Calculated properties

At the r²SCAN level, orthorhombic ordered Ta0.25Nb0.75O2 [Cmmm] (+1.8% [010]/[100] shear strain) shows a calculated band gap of 0.00 eV.
According to PBE0@PBE, rhombohedral ordered Ga0.5Al0.5Sb [R3m] has a calculated band gap of 1.45 eV.
According to LDA, Heusler Ni2MnSn [Fm-3m] has a calculated band gap of 0.00 eV.
At the rVV10 level, tetragonal In2Ca2AsSb [P4mm] shows a calculated band gap of 0.00 eV.
According to HSE06@PBE, hexagonal K2LiAs [P63/mmc] has a calculated band gap of 1.09 eV.
At the LDA level, VSnHfSe6 [P3m1] (on the lattice of VSnPtSe6) shows a calculated band gap of 0.00 eV.
At the PBEsol level, cubic Li2AuGa [F-43m] (under an applied pressure of 5 GPa) shows a calculated band gap of 0.00 eV.
According to PBE, V2SiN [P4/mmm] (remark: not the ground state) has a calculated band gap of 0.00 eV.
According to PBE+D3(BJ), hexagonal WHfS2Se2 [P-6m2] (at the lattice parameters of WMoS2Se2) has a calculated band gap of 0.00 eV.
At the r2SCAN+D4 level, monoclinic ZnSCl [P21/m] (at the lattice parameters of HgSCl) shows a calculated band gap of 0.00 eV.
According to revTPSS, hexagonal KCaCO3F [P-6m2] ((0001) in-plane biaxial strain of -1%) has a calculated band gap of 4.86 eV.
According to PBEsol, rhombohedral Al4PAs2Sb [R3m] (+1% [0001] uniaxial strain, lateral dimensions fixed) has a calculated band gap of 0.32 eV.
Experimentally, BaTiO3 (P4mm) has a band gap of 3.2 eV (tetragonal). At the HSE06 level, tetragonal BaTiO3 [P4mm] shows a calculated band gap of 3.24 eV.
According to r²SCAN, monoclinic TlAg3Se2 [C2/m] ((001) in-plane biaxial strain of -1.6%) has a calculated band gap of 0.59 eV.
At the rSCAN level, trigonal TaSiC2 [P3m1] (+2.25% [11-20]/[1-100] shear strain) shows a calculated band gap of 0.00 eV.
At the PBE level, rhombohedral Mg4Zn3O7 [R3m] (ε_biax = +1% in the (0001) plane, all other strains zero) shows a calculated band gap of 2.25 eV.